DFT results

With r²SCAN, we obtain for TiPd5In2 in I4/mmm a quadrupole coupling size (In) of 133 MHz and a highest NQR line (In) of 22.2 MHz.
With r²SCAN, we obtain for orthorhombic NbFeNiRh in #47 an elastic constant (C44) of 139 GPa, an elastic constant (C55) of 125 GPa and an elastic constant (C66) of 162 GPa.
Calculations on Fe2MoO4 in C2/m with r2SCAN+U yield an energy of formation of -1.7 eV/atom.
Calculations on trigonal Ba₂SnTe₃ in #164 with r2SCAN+rVV10 yield a gap slope with pressure of 5.0 meV/GPa, a calculated gap slope with log volume of -0.18 eV, a calculated least direct gap slope with log volume of -0.14 eV and a hydrostatic bulk modulus of 36.0 GPa.
Calculations on orthorhombic NiC₆N₂H₄Br₂ in #26 with r2SCAN+rVV10 shifted to the HSE06 gap yield a refractive index at 589 nm (along a) of 1.82, a refractive index at 589 nm (along b) of 2.02 and a refractive index at 589 nm (along c) of 2.13.
Calculations on tetragonal AgPbInF₆ in #102 with r²SCAN yield a mean Bader charge (Ag) of 0.81 e, a mean Bader charge (Pb) of 1.65 e, a mean Bader charge (In) of 2.19 e and a mean Bader charge (F) of -0.77 e.
Calculations on monoclinic Cs₂RbTlCl₄ in #10 with r2SCAN+rVV10 yield a hole mass (at 9° from the normal to the bc plane) of 2.4 m_e, a hole mass (along b) of 2.4 m_e and a hole mass (at 9° from c) of 2.8 m_e.
With r2SCAN+rVV10, we obtain for C26H24N2O4 in P-1 an elastic constant (C45) of 2.5 GPa, an elastic constant (C46) of 7.1 GPa and an elastic constant (C56) of 5.7 GPa.